Calculated properties

YPd3Zn2 [P6/mmm]; r2SCAN; partial DOS of Y 4d states at E_F per eV and Y atom: 0.79; partial DOS of Pd 4d states at E_F per eV and Pd atom: 0.17; partial DOS of Zn 3d states at E_F per eV and Zn atom: 0.013
BaCaCu₂ [Amm2]; r2SCAN; electric field gradient (EFG) V_zz at barium nuclei: 3.06 ×10²¹ V/m²; η of the EFG at Ba: 0.05; size of the Ba NMR quadrupolar coupling C_Q: 17.4 MHz; highest Ba NQR frequency: 8.72 MHz; electric field gradient (EFG) V_zz at calcium nuclei: 2.23 ×10²¹ V/m²; η of the EFG at Ca: 0.46
Au₃CoZn₄ [P4/mmm]; r2SCAN; electric field gradient (EFG) V_zz at cobalt nuclei: 2.23 ×10²¹ V/m²; η of the EFG at Co: 0.00; size of the Co NMR quadrupolar coupling C_Q: 22.6 MHz; highest Co NQR frequency: 4.85 MHz
C7H4AgBrO3 [P21/c]; r2SCAN+rVV10; 2p orbital population per O atom (occupied states): 4.7; barycentre of the filled part of the O 2p band referenced to the valence band edge E_v: -4.48 eV; 4p orbital population per Br atom (occupied states): 5.0; barycentre of the filled part of the Br 4p band referenced to the valence band edge E_v: -2.94 eV